Computed values

Task: estimate the BEEF-vdW on rescaled rev-vdW-DF2 geometries result for a single Pt_Al defect 4.0 Å beneath the Al-terminated Al3Ti(110) surface (structural relaxation displaces platinum from the site) (remark: the same calculation in rev-vdW-DF2 missed its lab check on pure metals).
Answer: substitution energy of Pt for Al relative to bulk Pt and bulk Al 0.10 eV

Task: estimate the LDA on r2SCAN+rVV10 geometries result for an Sc_Al + V_N complex at the (10-10)-plane 180° domain wall in wurtzite AlN (IDB* (zigzag) domain wall, total defect charge q = +1, defect at x, y, z = (0.333, 0.667, 0) and (0.667, 0.333, 0) in the non-polar parent phase cell, one per 93 Å² of wall area, no bowing or kinks during wall motion) (remark: not checked against measurements).
Answer: barrier to domain-wall motion in the defect-free reference, same wall area 2.976 eV

Q: What does r2SCAN+rVV10 give for monoclinic (P21/c) Hf0.5Zr0.5O2 with Al on 6.25% of the cation sites and compensating vacancies on 1.56% of the O sites (stress-free, one quasi-random Hf15Zr15Al2O63 cell) (remark: not checked against measurements)?
A: The mean electronic dielectric constant is 4.61.

Task: estimate the one-shot HSE06 on r2SCAN+rVV10 orbitals and geometries result for a substrate-free HfO2 film 5 cation layers thick, cut parallel to the (101) plane of the tetragonal P42/nmc crystal (Miller indices referred to a 3.6 × 3.6 × 5.2 Å cell, NH substituted for O, 2 per 45 Å² surface cell on each side) (remark: not checked against measurements; it may have no barrier to the lower form; sensitive to the arrangement of H; only metastable; the k-mesh can miss a band edge).
Answer: average bulk-based EA of the two surfaces 1.06 eV

Q: What does r2SCAN ΔSCF give for a carbon dopant on an oxygen site next to a nitrogen dopant on an oxygen site in cubic indium sesquioxide (charge +3, atom: In with 3 O at 2.16 to 2.34 Å and 1 N at 2.24 Å, 1.6 Å from the defect) (remark: such values missed their lab check, which had only other elements)?
A: The In 3d core-level shift relative to the same site in the perfect crystal is 0.78 eV, the In 3d BE shift referenced to the mean over In sites in the pristine host is 0.80 eV, the In 3d initial-state CLS vs. the equivalent site in defect-free bulk is 1.47 eV and the screening contribution to the In 3d binding-energy shift with respect to the corresponding site in the pristine crystal is -0.69 eV.

Task: estimate the DFT-r2SCAN result for a nitrogen dopant on a carbon site next to a phosphorus dopant on a silicon site in 4H-carborundum (4H polytype, 0 charge state, C site with 4 Si neighbors at 1.88–1.90 Å and Si site with 4 C neighbors at 1.88–1.89 Å).
Answer: mean Bader charge on 2 C atoms at 2.2 Å from the defect centre -2.49 e, Bader effective charge of an individual C atom at a distance of 2.3 Å from the defect center -2.50 e, mean Bader charge on 3 Si atoms at 2.5 Å from the defect centre 2.81 e, Bader effective charge of an individual C atom at a distance of 2.9 Å from the defect center -2.72 e, mean Bader charge on 3 Si atoms at 3.7 Å from the defect centre 2.73 e and mean Bader charge on 2 C atoms at 3.9 Å from the defect centre -2.74 e

Task: estimate the transition-state theory on rev-vdW-DF2//r2SCAN+rVV10 result for the reaction O-H* + APTES → O-Si(OEt)2(C3H8N)* + EtOH (APTES = (3-aminopropyl)triethoxysilane) on a-SiO2 (4.1 OH/nm²) (at a gas pressure of 10 Pa, in a 1.45 nm² simulation cell) (remark: this method missed its lab check on sticking probabilities; a lower path may exist; one patch of a glass that a learned potential made; the slab has a lower form; with estimated vibrations).
Answer: Arrhenius activation energy of the reaction from the adsorbed state at 250 °C 1.15 eV, base-10 logarithm of the unimolecular rate constant from the adsorbed state in s⁻¹ at 250 °C 1.8, base-10 logarithm of the reverse rate coefficient in s⁻¹ at 250 °C 7.0 and log10 of the reactive uptake coefficient at 250 °C -4.7

Q: What does r2SCAN-D4//ωB97X-D3(BJ) give for the gas-phase reaction e + OF → F⁺ + O + 2e (remark: not checked against measurements)?
A: The thermodynamic threshold (T = 0 K) is 19.97 eV.

Q: What does HSE06 on r2SCAN geometries give for a Zn atom (bonded to 4 O; 3.45 Å from the defect) at interstitial H (charge -1; as H on metal; nearest metals Ga at 1.7 Å, Zn at 1.7 Å, Zn at 3.4 Å, In at 3.6 Å and Zn at 3.6 Å) in a-InGaZnO4 at a low density of 4.75 g/cm³ (remark: such values missed their lab check; a learned potential made the glass; usually not the lowest form at this charge)?
A: The C_Q (e²qQ/h) of ⁶⁷Zn is -29.2 MHz.

Q: What does PBE0-D3(BJ)/SMD//B3LYP-D4 with 12 explicit outer waters give for the aqueous equilibrium [La(H2O)9]³⁺ ⇌ [La(OH)(H2O)7]²⁺ + H2O + H⁺ (remark: the same calculation in ωB97M-V/SMD missed its lab check; the method's mean absolute error on like measurements is 2.2 log units)?
A: The negative base-10 logarithm of the acid dissociation constant at 25 °C is 6.7.

Task: estimate the PBEsol + Boltzmann transport with a constant mean free path result for tetragonal MgPPt5 (No. 123) (r2SCAN-optimized geometry) (remark: not checked against measurements).
Answer: three-axis average of the transverse orbital MR at a field-mean free path product of 100 T nm 1.3 %, three-axis average of the transverse orbital MR at a field-mean free path product of 1000 T nm 28 %, orbital LMR at B × MFP = 100 T nm (mean of three axes) 0.35 % and orbital LMR at B × MFP = 1000 T nm (mean of three axes) 11 %

Task: estimate the RPBE at r2SCAN's lattice result for substitutional platinum next to a fluorine interstitial in elemental silicon (defect charge 0, near-Cs geometry, strictly C1).
Answer: shortest F–Si bond length at the defect (64-site supercell, single k-point) 1.739 angstrom